Simulation summary

## ordered Zn₀.₇₅Hg₀.₂₅S (P4̄3m, No. 215)
PET-OMat-S (machine-learned potential) results
ΔH_mix relative to HgS (F4̄3m) and ZnS (F4̄3m): 17.48 meV/atom